r2SCAN meta-GGA predicts that orthorhombic Zn-Ga-Al compound Zn2Ga5Al2 (Ima2, No. 46) has a ħω_p (intraband, unscreened) of 6.24 eV, an unscreened plasma energy (minimum over polarisation directions) of 5.47 eV, a lowest plasmon energy of 13.97 eV, a plasmonic FOM (−Re ε/Im ε) at 633 nm of 1.1, an αs (opaque sample) of 16 % and a T_lum (film thickness 10 nm) of 9 %.

r2SCAN meta-GGA predicts that monoclinic erbium nickel silicide (Er3NiSi3) (C2/m, No. 12) has a ħω_p (intraband, unscreened) of 2.41 eV, an unscreened plasma energy (minimum over polarisation directions) of 2.13 eV, a lowest plasmon energy of 16.10 eV, an αs (opaque sample) of 51 %, a T_lum (film thickness 10 nm) of 30 % and a hyperbolic window width of 0.00 eV.

r2SCAN+rVV10 gives rhombohedral lanthanum yttrium scandium telluride (La4Y3ScTe8) (R-3m, No. 166) a ħω_p (intraband, unscreened) of 4.66 eV, an unscreened plasma energy (minimum over polarisation directions) of 4.58 eV, a lowest plasmon energy of 15.14 eV, a plasmonic FOM (−Re ε/Im ε) at 633 nm of 0.25, an αs (opaque sample) of 49 % and a T_lum (film thickness 10 nm) of 75 %.

r2SCAN meta-GGA gives orthorhombic copper gallium silicide (Cu6GaSi) (Pmm2, No. 25) a ħω_p (intraband, unscreened) of 7.37 eV, an unscreened plasma energy (minimum over polarisation directions) of 6.79 eV, a lowest plasmon energy of 16.07 eV, a plasmonic FOM (−Re ε/Im ε) at 633 nm of 1.7, an αs (opaque sample) of 26 % and a T_lum (film thickness 10 nm) of 52 %.

r2SCAN meta-GGA gives Ti2S (Pnnm) a ħω_p (intraband, unscreened) of 2.23 eV, an unscreened plasma energy (minimum over polarisation directions) of 1.89 eV, a lowest plasmon energy of 21.29 eV, a plasmonic FOM (−Re ε/Im ε) at 633 nm of 0.01, an αs (opaque sample) of 42 % and a T_lum (film thickness 10 nm) of 22 %.

r2SCAN meta-GGA gives tetragonal calcium cobalt aluminum germanide (Ca2CoAl4Ge2) (I4/mmm, No. 139) a ħω_p (intraband, unscreened) of 2.96 eV, an unscreened plasma energy (minimum over polarisation directions) of 1.65 eV, a lowest plasmon energy of 15.05 eV, an αs (opaque sample) of 53 %, a T_lum (film thickness 10 nm) of 24 % and a hyperbolic window width of 0.00 eV.

r2SCAN meta-GGA gives hexagonal magnesium silicide (Mg15Si) (P-6m2, No. 187) a ħω_p (intraband, unscreened) of 5.05 eV, a lowest plasmon energy of 11.65 eV, a plasmonic FOM (−Re ε/Im ε) at 633 nm of 2.1, an αs (opaque sample) of 13 %, a T_lum (film thickness 10 nm) of 20 % and a hyperbolic window width of 0.00 eV.

r2SCAN+rVV10 predicts that tetragonal barium magnesium gold antimonide (Ba2MgAu3Sb4) (P-4m2, No. 115) has a ħω_p (intraband, unscreened) of 3.91 eV, an unscreened plasma energy (minimum over polarisation directions) of 0.77 eV, a lowest plasmon energy of 11.51 eV, an αs (opaque sample) of 51 %, a T_lum (film thickness 10 nm) of 27 % and a hyperbolic window width of 0.80 eV.